Calculated properties

Within HSE, Nᵢ in monoclinic zirconium oxide (charge +2, spin 1/2, about C1 symmetry, nucleus: Zr with 7 O at 2.03 to 2.28 Å, 2.96 Å from the atom with the most spin) (remark: the isotropic part is numerically unsure by about 3 MHz; the isotropic part lacks core polarization) is found to have a smallest-magnitude principal value of the ⁹¹Zr hyperfine tensor of -12.1 MHz, an intermediate-magnitude principal value of the ⁹¹Zr hyperfine tensor of -12.3 MHz and a largest-magnitude principal value of the ⁹¹Zr hyperfine tensor of -17.9 MHz.